DFT results

We ran MACE-MPA-0 (machine-learned potential) on orthorhombic Hf2MoPtSi2 (#26) and found that its formation energy is -0.9 eV atom⁻¹.